First-principles data

optB86b-vdW gives CsMgGaTe3 [Cmcm] a volume of 34.6 Å³/atom.
r2SCAN predicts that hollandite TiO2 has a magnetic moment of 0.00 μB/atom.